| compound | symmetry | functional | remark | formation enthalpy [eV per atom] |
|---|---|---|---|---|
| orthorhombic barium gallium oxide (Ba2Ga2O5) | Imma, #74 | SCAN | doubtful: it includes the strain energy of another functional's geometry | -2.51 |
| tetragonal Co-Pt-Ni compound CoPt12Ni3 | P4/mmm, #123 | MACE-MPA-0 (machine-learned potential) | - | -0.06 |